DFT results

compound	symmetry	system	theory	remark	substitutional energy [eV]
C2 Hf4 In1 Zn1	P-6m2	Cd_In, 1 in 4	r2SCAN+SOC	doubtful: it includes the strain energy of another functional's geometry	0.76
SnSi4	C2/c	P substituting for Si (site 2 of 4), 1 in 24	DFT-LDA	doubtful: it includes the strain energy of another functional's geometry	0.01
orthorhombic CaGe2O5	-	Mn_Ca, 1 in 4	HSE06 hybrid DFT	-	3.14
monoclinic LaTaO4	P21/c	Cd_Ta, 1 in 4	r2SCAN meta-GGA	-	12.31
Cs2 F6 Mo1	P-3m1	Rb_Cs, 1 in 6	r2SCAN meta-GGA	doubtful: the cells may differ in a second way, such as a distortion that only some of them made, so their differences needn't come from the stated change	0.04
Pd2 Rh1 Sn3 Y3	P31m	Cd_Sn, 1 in 9	r2SCAN meta-GGA	-	0.89
ordered Mg0.2Zn0.8	C2/m	Al_Zn (site 1 of 2), 1 in 24	DFT-LDA	doubtful: it includes the strain energy of another functional's geometry	0.00
Co1 Ga1 Pd1 Ti1	I-4m2	Pb_Ga, 1 in 8	r2SCAN meta-GGA	-	2.05
Ni1 Si1	Pmmn	Al_Ni, 1 in 16	N12	-	2.35
Al1 Si2 Ta5	Fmmm	In_Al, 1 in 4	rMS-RPBEl	doubtful: it includes the strain energy of another functional's geometry	1.21
Al5 Ba5 Si1	P-6m2	La_Ba (5-fold site), 1 in 15	SevenNet-0 (machine-learned potential)	-	-0.19
Au2 Ca3 Sb4 Zn2	P-3m1	Lu_Ca (12-fold site), 1 in 9	PET-OMat-S (machine-learned potential)	-	0.63
BeLa3LuS7	P63	P substituting for S (site 1 of 3), 1 in 14	r2SCAN meta-GGA	-	3.39
Ge2 In1 Na1 O6	C2/c	N_O (2-fold site), 1 in 24	rMS-RPBEl	doubtful: it includes the strain energy of another functional's geometry	4.46
Al1 N6 Sc4 Y1	Pm	Hf_Sc (site 4 of 4), 1 in 16	DFT (PBEsol)	doubtful: it relaxed to a cell whose proportions differ from the given one's by over 8%	-0.51
ordered Sn0.2Ge0.8	I41/a	In_Sn, 1 in 6	DFT (PBEsol)	-	0.37